Calculated properties

DFT (PBEsol) run on SiO₂(101) (α-cristobalite, 4.9 single silanols/nm²), band of the umbrella of CH3 bonded to In (2 modes per cell) at the reacting site after the step Hf-O-H* + InMe3 → Hf-O-InMe2* + CH4 (earlier: HfCl4 binds at O-H and loses Cl as HCl, then H2O replaces the grafted group's Cl with OH, releasing HCl (three times)), 1.6 nm² supercell (remark: not checked against measurements; noisy force constants; the product may have lower forms) finished: infrared band strength per cell for out-of-plane polarisation = 0.7 km/mol
r2SCAN+rVV10 run on β-Si₃N₄(0001) surface terminated with 6.0 NH₂ and 6.0 NH per nm², band of the O-C stretch of CH3 bonded to O (2 modes per cell) at the reacting site after the step N-H* + SiPh(OMe)3 → N-SiPh(OMe)2* + MeOH, 1.5 nm² supercell (remark: not checked against measurements; the product may have lower forms) finished: infrared band strength per cell for out-of-plane polarisation = 68 km/mol